r²SCAN predicts that Tm3O4F (C2/m) has a density of 9.62 g/cm³ and an energy above competing phases of 52 meV/atom.
r²SCAN gives CaPd2In (Fm-3m) a density of 8.03 g/cm³, an energy above competing phases of 46 meV/atom, a cohesive energy of 3.86 eV/atom and a states at Fermi level of 0.46 per eV per atom.
r²SCAN+rVV10 predicts that BaW6Te6 (P-6) has a density of 9.31 g/cm³, a cohesive energy of 5.55 eV/atom and a states at Fermi level of 0.19 per eV per atom.
r²SCAN gives BaAgCuSiSe4 (Cc) a density of 5.23 g/cm³, an energy above competing phases of 11 meV/atom and a cohesive energy of 3.87 eV/atom.
r²SCAN+rVV10 predicts that AcTa2O6 (Pmma) has a density of 8.91 g/cm³, a cohesive energy of 7.47 eV/atom and a states at Fermi level of 0.218 per eV per atom.
r²SCAN predicts that zirconium germanate (I41/amd) has a density of 5.35 g/cm³, an energy above competing phases of 20 meV/atom and a cohesive energy of 6.27 eV/atom.
r²SCAN predicts that Cu2HgTiS4 (P-42m) has a density of 4.61 g/cm³, an energy above competing phases of 12 meV/atom and a cohesive energy of 3.83 eV/atom.
GGA-PBEsol predicts that Zr6CuCd2 (P-62m) has a density of 7.46 g/cm³, an energy above competing phases of 96 meV/atom and a states at Fermi level of 1.38 per eV per atom.
r²SCAN predicts that MnCo2Ni (Fm-3m) has a density of 8.39 g/cm³, an energy above competing phases of 168 meV/atom, a cohesive energy of 4.32 eV/atom and a states at Fermi level of 1.01 per eV per atom.
r²SCAN+rVV10 predicts that BeSiS3 (C222) has a density of 2.50 g/cm³, an energy above competing phases of 56 meV/atom and a cohesive energy of 4.47 eV/atom.
r²SCAN+rVV10 gives C29H4 (P-1) a density of 2.17 g/cm³, an energy above competing phases of 31 meV/atom, a cohesive energy of 7.07 eV/atom and a states at Fermi level of 0.00 per eV per atom.
GGA-PBEsol gives NiBe2Al4 (Cmcm) a density of 3.47 g/cm³, an energy above competing phases of 108 meV/atom and a states at Fermi level of 0.27 per eV per atom.
r²SCAN predicts that VFe5AlSi3 (R3m) has a density of 6.94 g/cm³, an energy above competing phases of 1 meV/atom and a cohesive energy of 4.90 eV/atom.
r²SCAN gives Re3CoOs (Pmma) a density of 19.51 g/cm³, a cohesive energy of 7.10 eV/atom and a states at Fermi level of 0.56 per eV per atom.
r²SCAN gives Ca4LaO5 (I4/m) a density of 4.33 g/cm³, a cohesive energy of 5.75 eV/atom and a states at Fermi level of 0.20 per eV per atom.
r²SCAN predicts that Zr5Te4 (I4/m) has a density of 7.01 g/cm³, an energy above competing phases of -21 meV/atom, a cohesive energy of 5.13 eV/atom and a states at Fermi level of 0.62 per eV per atom.
r²SCAN gives Sc6Al2N (Fm-3m) a density of 3.22 g/cm³, an energy above competing phases of 50 meV/atom, a cohesive energy of 4.76 eV/atom and a states at Fermi level of 0.90 per eV per atom.
r²SCAN+rVV10 gives Cs6In3As5 (Cmce) a density of 4.84 g/cm³ and a cohesive energy of 2.58 eV/atom.
r²SCAN+rVV10 predicts that Pt3Tl2Sb (P6/mmm) has a density of 14.18 g/cm³, an energy above competing phases of 241 meV/atom, a cohesive energy of 4.33 eV/atom and a states at Fermi level of 0.75 per eV per atom.
r²SCAN gives Ni3Ge (P63/mmc) a density of 9.36 g/cm³, a cohesive energy of 4.67 eV/atom and a states at Fermi level of 0.52 per eV per atom.
r²SCAN+rVV10 predicts that YPdGeSi (Cmcm) has a density of 6.64 g/cm³, an energy above competing phases of 76 meV/atom, a cohesive energy of 5.23 eV/atom and a states at Fermi level of 0.32 per eV per atom.
r²SCAN+D4 predicts that V2O5 (Pnma) has a density of 3.44 g/cm³. As measured, V2O5 (Pmmn) has a density of 3.36 g/cm³ (293 K).
r²SCAN gives Ba2LaAuO4(O2) (Pmc21) a density of 6.83 g/cm³, an energy above competing phases of 55 meV/atom and a cohesive energy of 5.06 eV/atom.
r²SCAN gives Ti3Ni20P6 (Fm-3m) a density of 7.59 g/cm³, an energy above competing phases of 27 meV/atom, a cohesive energy of 4.91 eV/atom and a states at Fermi level of 0.65 per eV per atom.
r²SCAN+rVV10 gives Ba6CoIn2Ta3O18 (R-3m) a density of 7.57 g/cm³, an energy above competing phases of 24 meV/atom and a cohesive energy of 6.31 eV/atom.
r²SCAN+rVV10 predicts that Sb3AsS6 (Pmc21) has a density of 4.38 g/cm³, an energy above competing phases of 20 meV/atom and a cohesive energy of 3.25 eV/atom.
r²SCAN gives beryllium diphosphide (P21/c) a density of 2.41 g/cm³, an energy above competing phases of -210 meV/atom and a cohesive energy of 3.92 eV/atom. In experiments on BeP2 (phase not stated), the density is 2.49 g/cm³.
r²SCAN+rVV10 gives CsIn2SbAs (Pmmn) a density of 5.50 g/cm³, an energy above competing phases of 53 meV/atom, a cohesive energy of 2.80 eV/atom and a states at Fermi level of 0.15 per eV per atom.
r²SCAN+rVV10 gives SbI2 (Fd-3m) a density of 4.21 g/cm³, an energy above competing phases of 382 meV/atom, a cohesive energy of 1.84 eV/atom and a states at Fermi level of 0.61 per eV per atom.
r²SCAN predicts that Rb3Ba4AgHf2Zr2Nb4O24 (Cmm2) has a density of 6.60 g/cm³, an energy above competing phases of 23 meV/atom and a cohesive energy of 6.38 eV/atom.
GGA-PBEsol gives β-bismuth oxide a density of 9.18 g/cm³ and an energy above competing phases of 25 meV/atom. In the lab, it shows a density of 9.17 g/cm³ (β, metastable phase).
r²SCAN predicts that Ga4As2O11 (P21/c) has a density of 4.72 g/cm³ and a cohesive energy of 4.50 eV/atom.